DFT results

Calculations on ordered In0.5Ga0.5As (#156) (+1.6% biaxial strain in the (0001) plane) with GFN1-xTB (tight binding) (remark: without LO-TO splitting) yield a highest-frequency Γ mode without LO–TO splitting of 249 cm^-1.
With GGA-PBE, we obtain for Zr2CN (#166) (+1% biaxial strain in the (0001) plane) a volume of 13 Å3/atom.